Simulation summary

| formula | system | theory | remark | Zn 1s binding energy shift in the initial-state approximation, relative to the Zn mean in the pristine film [eV] | initial-state Zn 1s core-level binding energy shift relative to the same atom in the defect-free structure [eV] |
|---|---|---|---|---|---|
| low-density amorphous InGaZnO4 (5.53 g/cm³) | Zn atom (bonded to 4 O; 2.82 Å from the defect) at interstitial H (charge +1; as a hydroxyl; nearest metals In at 2.6 Å, In at 2.7 Å, Zn at 2.8 Å, Zn at 3.0 Å and In at 3.1 Å) | r2SCAN | not checked against measurements; a learned potential made the glass; without the cell's charged background, about 0.2 eV higher per unit of positive charge; with the core hole its sign may differ | -0.08 | 0.05 |